DFT-PBEsol run on Mg2RhAl3 (R-3m) finished: formation enthalpy = -0.41 eV atom⁻¹
PET-OMAD-S (machine-learned potential) run on Cd4SSe2Te (P-4m2) finished: formation enthalpy = -0.52 eV atom⁻¹